monoclinic HfO2, Nb-Zr pair (Nb_{Hf}–Zr_{Hf}), charge 0, spin 1/2, about C1 symmetry, nucleus: Hf with 7 O at 2.04 to 2.26 Å, 3.29 Å from the atom with the most spin / DD-PBE0 on HSE06 geometries (remark: hardly checked against measurements for such a metal; the isotropic part lacks core polarization) / ¹⁷⁷Hf Fermi contact hyperfine interaction: 7.16 MHz / ¹⁷⁷Hf dipolar HFC A_dip (A∥ = A_iso + 2A_dip): 0.29 MHz
amorphous indium-zinc oxide (1:2 In:Zn), O atom (bonded to 4 In; 3.10 Å from the defect) at an O vacancy holding one H (charge -1; as H on metal; the missing O was bonded to 3 In and 1 Zn; nearest metals In at 2.2 Å, In at 2.2 Å, Zn at 2.3 Å, In at 2.3 Å and In at 3.1 Å) / DFT (r2SCAN) (remark: not checked against measurements; a learned potential made the glass; it may ionize in a larger cell; metals trap two of the electrons, and in HSE06 such forms are almost never as stable as charge +1; without the cell's charged background, about 0.2 eV higher per unit of positive charge; with the core hole its sign may differ) / O 1s binding energy shift in the initial-state approximation, relative to the O mean in the pristine film: -0.34 eV / O 1s binding energy shift without final-state effects, relative to the same atom in the absence of the defect: 0.11 eV
clean (111) surface of copper, band of the symmetric Mo-Cl stretch of Cl bonded to Cu and Mo (one mode per cell) at the reacting site after the step MoO2Cl2 → MoOCl2* + O*, simulation cell of 0.9 nm² / rev-vdW-DF2 (remark: the product may have lower forms) / average length of the stretching bonds: 2.313 Å
transition state of the gas-phase protolysis MnCp2 + HBr → MnCpBr + CpH, sextet path / ωB97X-D3(BJ) / imaginary-mode wavenumber (magnitude): 49 1/cm / overall charge on the first reactant's atoms by Hirshfeld (stockholder) partitioning: -0.07 e / integrated spin density on the atoms of reactant 1: 4.94
amorphous indium-zinc oxide (2:1 In:Zn), O atom (bonded to 2 In and 1 Zn at 1.88 to 2.13 Å), quenched structure 6, no defects / LAK on r2SCAN geometries (remark: such values missed their lab check; a learned potential made the glass) / NQCC C_Q for ¹⁷O: 5.23 MHz
[Au(C2H3N3)(OH)](aq) + C2H2N3⁻(aq) ⇌ [Au(C2H2N3)2]⁻(aq) + H2O, ligand, in any protonation state: 1,2,4-triazole / ωB97M-V/SMD//B3LYP-D4 with 12 explicit outer waters plus a DLPNO-CCSD(T) correction found without them (remark: the same calculation in ωB97M-V/SMD missed its lab check; the method's mean absolute error on like measurements is 2.3 log units) / decadic logarithm of the complexation constant at 25 °C: 13.5
O-transfer channel of the gas-phase Ir(CH2CHCH2)(CO)3 + N2O reaction leading to IrO(CH2CHCH2)(CO)3 + N2 / ωB97X-D3(BJ) / molar entropy of the transition structure for elementary step 2 of 2 on the singlet PES relative to the separated reactants (298 K, 1 bar): -102.1 J/(mol K) / ZPE contribution to ΔH‡ referenced to infinitely separated reactants (singlet channel, step 2 of 2): -8.3 kJ mol⁻¹
cubic InP (space group F-43m), Re substitutional on In (Re_{In}), net magnetization 1 μB (q = +1), 0 μB (q = 0) / hybrid DFT (HSE06) (remark: such energies were too low in their lab check) / vertical PL energy, conduction band electron captured by the defect at q = +1: 0.69 eV / vertical optical transition energy for electron ionization at q = 0: 0.89 eV / vertical emission energy for radiative hole capture at charge state 0: 0.46 eV / vertical photoionization energy for hole emission from charge state +1: 0.66 eV
amorphous Y2Si2O7, one He atom / r2SCAN+rVV10 (remark: not checked against measurements; a learned potential made the glass) / binding energy at the deepest site in the host (free gas as zero, negative if bound, median across 5 cells): 0.04 eV / energy of solution from the free gas into the most stable site, zero-point energy included (negative if bound, median of 5 simulation cells): 0.08 eV
4H-SiC, W substitutional on C (W_{C}), 4H polytype, hexagonal C site, charge state +2, W relaxed off-center, resembling a vacancy-interstitial pair, free-carrier scattering neglected, defect concentration 1×10²⁰ cm⁻³, directionally averaged / r2SCAN + T-matrix and Boltzmann transport (remark: this method missed its lab check on dopants that give free carriers; the defect's scattering is probably a little low) / κL reduction at 300 K: 80 % / added lattice thermal resistivity Δ(1/κL) at 300 K: 9.5 m K/kW
shorted parallel-plate capacitor made of (0001)-oriented WZ ZnO and (111)-oriented, hafnium-terminated HfN electrodes, 8 cation layers thick, rock-salt HfN strained to match the film, single domain / r2SCAN+rVV10 (remark: this method missed its lab check; an interface reacted; sensitive to the k-mesh; a band edge is near the Fermi level in r2SCAN+rVV10, so carriers may spill into the film; includes any change in the interface's bonding) / change in electron Schottky barrier height on polarization reversal (P away from minus toward the electrode): 0.17 eV / effective charge-screening length l_eff: 0.009 Å
amorphous Al2O3 with 7.2 F per nm², ligand transfer F* + Ga(NMe2)3 → NMe2* + GaF(NMe2)2, which hands NMe2 to a top Al atom (originally bonded to 2 O and 2 F), 1.11 nm² cell / rev-vdW-DF2//r2SCAN+rVV10 (remark: not checked against measurements; one patch of a glass that a learned potential made; the surface is metastable, as it has a lower form) / adsorption energy before reaction (negative if bound): -1.90 eV / energy of reaction between the separated reactants and the separated products: 0.24 eV / reaction energy to the adsorbed products, referenced to the separated reactants, excluding desorption: -0.96 eV / desorption energy of the gaseous reaction product: 1.20 eV
AlN(10-10), with one F on each top Al and one H on each top N, surface Al atom (bonded to F and 3 N, and to N of the adsorbate; 1.2 Å below the adsorbate-free surface's top heavy atom) beside intact adsorbed Hf(NMe2)4, coverage 1.08 per nm² / r2SCAN on r2SCAN+rVV10 geometries / ground-state partial charge on Al from Bader analysis: 2.44 e / final-state Bader charge of Al, including the core-hole charge: 2.66 e
cubic BAs, H at an interstitial site (H_{i}), net magnetization 0 μB (q = +1), 1 μB (q = 0) / DD-r2SCAN / mass-weighted structural difference ΔQ = (Σ mi ΔR_i²)^½ between charge states +1 and 0: 1.47 amu^½ Å / ΔR_max between charge states +1 and 0: 0.32 Å
cubic RuSi (space group Pm-3m), vacancy-mediated K diffusion, at a Ru lattice site with a paired Ru vacancy, rich limits bounded by the pure elements or by spontaneously forming vacancies, no competing compounds included / PBEsol on r2SCAN geometries (remark: the same calculation in r2SCAN missed its lab check; may not be converged with the cell's size; an upper bound; diffusion in real samples may be far faster) / Q with thermal equilibrium vacancies (Ru-rich limit): 4.51 eV / Q with thermal equilibrium vacancies (Si-rich limit): 3.59 eV
decomposition of surface-bound CH3CH(CH3)OH to surface-bound CH3C(CH3)OH and H on Mo(110) with 1.7 coadsorbed C6H6 per nm², A = 1.75 nm² / harmonic transition-state theory on r2SCAN+rVV10//rev-vdW-DF2 (remark: the same calculation in rev-vdW-DF2 missed its lab check on clean surfaces' barriers; may be too fast, as any rise to the separated fragments isn't counted) / log₁₀ of the forward rate constant kf (s⁻¹) at 200 °C: 3.8 / log₁₀ of the forward rate constant kf (s⁻¹) at 300 °C: 5.4 / log₁₀ of the forward rate constant kf (s⁻¹) at 400 °C: 6.5
the reaction N2H4* → 2 NH2* on Rh(111) precovered with 1.3 (Cp) per nm², 1.57 nm² cell / harmonic transition-state theory on optB88-vdW//rev-vdW-DF2 (remark: the same calculation in rev-vdW-DF2 missed its lab check on clean surfaces' barriers; any barrier to entering the layer is left out) / log10 of the unblocked reaction probability per gas-surface encounter at 300 °C (no blocking by the layer): 0.0
a-InGaZnO (In:Ga:Zn = 3:1:1), O atom (bonded to 3 In at 2.05 to 2.09 Å), quenched structure 6, no defects / r2SCAN with semicore states (remark: such values missed their lab check; a learned potential made the glass) / NQCC C_Q for ¹⁷O: 3.76 MHz
tetragonal MoSi2 (space group I4/mmm), Cr substitutional on Si (Cr_{Si}) / DFT (r2SCAN) (remark: not checked against measurements; may not be converged with the cell's size) / defect formation energy of dissolved Cr, chemical potentials fixed by bulk Cr and bulk Si: 2.27 eV
Ge dangling bond with two Ge and one O back bonds near the Ge(001)/HfO2 interface, 0.4 Å into the Ge from interface 2, the lower (001) face of Ge against HfO2, total charge 0, reaction: among the atoms of Ge-H + HF, a step that breaks Ge-H, O-Hf, Hf-O, O-H and Hf-F and forms Ge-F, Hf-O and H-H / hybrid DFT (HSE06) (remark: one path at one site in one model; a more direct path may be much lower; an end point may not be fully relaxed; may include a change elsewhere in the stack; more than one step, with one saddle converged; not checked against measurements) / reverse barrier: 0.26 eV
ZB GaAs, Si-vacancy pair (Si_{As}–V_{As}), charge +1, spin 1/2, about Cs symmetry, nucleus: Si with 4 Ga at 2.35 to 2.42 Å, part of the defect, 6.15 Å from the atom with the most spin / hybrid DFT (HSE06) (remark: this charge is never the stable one) / atomic spin population (Voronoi partitioning): 0.002 electrons
rhombohedral ordered PbZr0.5Ti0.5O3 (space group R3m), Nb substitutional on Pb (Nb_{Pb}), lattice site of multiplicity 3 and Wyckoff letter a, bonded to 9 O, bond lengths averaging 2.77 Å / hybrid DFT (HSE06) / r_min(Nb–O), charge state q = +3: 1.88 Å / Nb dopant offset from the lattice site at q = +3: 0.80 Å / r_min(Nb–O), charge state q = +2: 1.97 Å / Nb dopant offset from the lattice site at q = +2: 0.96 Å / r_min(Nb–O), charge state q = +1: 2.06 Å / Nb dopant offset from the lattice site at q = +1: 0.93 Å
rutile SnO2 (space group P42/mnm), Sb on Sn's site next to Zn on Sn's site, charge 0, spin 1/2, about Cs symmetry, nucleus: Sn with 6 O at 2.00 to 2.13 Å, 2.13 Å from the atom with the most spin / hybrid DFT (HSE06) (remark: the isotropic part lacks core polarization) / a_iso(¹¹⁹Sn): 145 MHz / ¹¹⁹Sn dipolar hyperfine coupling T (A∥ = a_iso + 2T): 5.51 MHz
alpha-quartz SiO2 (space group P3221), C on O's site next to interstitial Li, net spin 1 μB at charge +2 and 2 μB at charge +1, in a metastable form at charge +2 / HISS (remark: one charge is never the lowest (negative U); it has rearranged away from the named sites; the pair isn't bound at some charges; this method missed its lab check) / E(2+/+) - E_VBM: 1.36 eV / E_CBM - E(2+/+): 7.62 eV